harmonic transition-state theory on r²SCAN+rVV10//rev-vdW-DF2 run on Mo(CO)₆* dissociation into Mo(CO)₅* and CO* on O-precovered Mo(110) (4.6 O/nm²), 1.75 nm² cell (remark: the same calculation in rev-vdW-DF2 missed its lab check on clean surfaces' barriers; may be too fast, as any rise to the separated fragments isn't counted) finished: log₁₀ of the forward rate constant kf (s⁻¹) at 200 °C = 9.8, log₁₀ of the forward rate constant kf (s⁻¹) at 300 °C = 10.2, log₁₀ of the forward rate constant kf (s⁻¹) at 400 °C = 10.6, log10 of the reactive uptake coefficient at 300 °C, excluding site blocking by the layer = 0.0